r²SCAN+D3(BJ) run on Al2As3B, (010)-oriented slab, thickness ≈ 11 Å, indices referred to the ordered cell, Sb substituted for the outermost As finished: work function = 3.89 eV
HISS run on (110) CHf2N3Nb2 surface in #10, film thickness 13.3 Å finished: work function = 3.69 eV